Computed values

compound	space group	case	functional	remark	result
InAl7As5Bi3	R3m	on the lattice of InAl7As5Sb3	GGA-PBEsol	without LO-TO splitting	maximum zone-center phonon frequency (no LO-TO splitting) 366 cm⁻¹
Pt2Pd3Cu	P4/mmm	-	DFT-LDA	-	mean density of states in a window of roughly ±0.4 eV centred on E_F 1.374 states/eV per atom
Sn3Se4Te2	P-3m1	+1.6% uniaxial strain along [11-20]	r2SCAN+D3(BJ)	-	mean density of states in a window of roughly ±0.2 eV centred on E_F 0.137 states/eV per atom; strain-induced change in total energy 1.388 meV per atom; longitudinal stress in uniaxial tension (+) or compression (−) 1.064 GPa
MgVAsO2F8	Cm	-	BEEF-vdW	-	computed bandgap 2.1 eV